When GaAu2MgBa (I-4m2) is calculated with DFT-PBEsol (remark: without LO-TO splitting), the highest-frequency Γ mode without LO–TO splitting is 235 cm⁻¹.